Cd₅ZnSTe₅ (P3m1, no. 156), neutral Cd monovacancy (VCd) (site 3 of 5), simulation box of 36 atoms
functional: r²SCAN+D4
remark: doubtful: the moment doesn't fit the electron count, so bands are partly filled on this k-mesh
net spin moment of the cell: 0.946 μB
largest spin moment on one atom: 0.161 μB

In₇P₂As₃Sb₂ (Cm, no. 8), Si substituting for In (SiIn) (site 1 of 7), 1/21 substitution
functional: r²SCAN
computed gap between filled and empty levels: 0.000 eV

CaNiAl (Pbcm, no. 57)
functional: vdW-DF2
density of states within about 0.4 eV of the Fermi level: 0.537 states/eV per atom

V₁₁Ir (Immm, no. 71), (001) surface plane, slab thickness = 6.2 Å
functional: vdW-DF-C09
density of states within about 0.2 eV of the Fermi level: 1.452 states/eV per atom

RbMgSbBr₆ (P312, no. 149), (112̄0) surface plane, slab thickness = 14.1 Å
functional: HSEsol
ionization potential: 7.3 eV

Hf3ZrTi4Mn4Ru4 (P-43m)
functional: GGA-PBEsol
density: 10.19 g/cm³
mean distance to the nearest neighbour: 2.669 Å
lattice constant a: 6.171 Å
mean distance from Zr to its 8 nearest neighbours: 2.676 Å
mean distance from Hf to its 8 nearest neighbours: 2.671 Å

NbIr2 (I41/amd), (001) surface, 12.0 Å film
functional: r²SCAN
mean distance to the nearest neighbour: 2.721 Å
distance between the film's outermost nuclei: 9.961 Å
shortest distance between two atoms: 2.700 Å

SrCO₃ (Ama2, no. 40), (110) surface plane, slab thickness = 8.0 Å
functional: r²SCAN+D4
surface energy: 0.5 J/m²

Mg₂HgZnS₄ (I4̄2m, no. 121), (100) surface plane, slab thickness = 5.7 Å
functional: r²SCAN
computed band gap: 2.5 eV

K₂Y₄Cu₄Se₉ (C2/m, no. 12), neutral K monovacancy (VK), 38-site supercell, all Δμ = 0 relative to the elemental phases
functional: r²SCAN+SOC
remark: doubtful: it includes the strain energy of another functional's geometry
formation energy: 3.0 eV

TiSe₂ (Fd3̄m, no. 227), (001) surface plane, slab thickness = 5.0 Å
functional: r²SCAN+SOC
ionization potential: 5.8 eV

Sr₂ZnO₃ (C2/c, no. 15)
functional: rigid-ion Morse (force field)
volume: 15 Å³ per atom

V₂WB₆ (P6/mmm, no. 191), Mo substituting for vanadium (Mo_V), 1/6 substitution
functional: GGA-PBEsol
substitution energy: 1.5 eV

SrMgPt₂Sn (I4̄m2, no. 119), (100) surface plane, slab thickness = 6.5 Å
functional: TM
density of states within about 0.2 eV of the Fermi level: 0.527 states/eV per atom

Nb₇Au (P4/mmm, no. 123), neutral Au monovacancy (VAu), Au-rich limit, 32-atom supercell
functional: r²SCAN
formation energy: 3.1 eV

Y₃Sc₇ (C2/m, no. 12), (100) surface plane, slab thickness = 8.3 Å
functional: DFT-LDA
work function: 3.2 eV